First-principles data

compound	system	functional	remark	activation energy from the adsorbed state [eV]	transition-state energy relative to the separated reactants [eV]	ΔE‡_rev [eV]
amorphous SiO2 with 4.1 OH per nm²	etch step (*O)3Si(OH) + H2O(g) → (*O)2Si(OH)2 + *OH (H2O breaking the Si-O back bond, with a neighbouring group of the surface as the proton's relay), at the Si that starts bonded to O at 1.59, O at 1.62, O at 1.64 and O at 1.65 Å, whose 1.65 Å bond breaks, 1.45 nm² cell	HSE06-D3(BJ)//r2SCAN+rVV10	r2SCAN+rVV10 missed its lab check on barriers; a higher saddle may lie on the way; one patch of a glass that a learned potential made; one site of one small amorphous model; the surface is metastable, as it has a lower form	1.61	0.95	1.67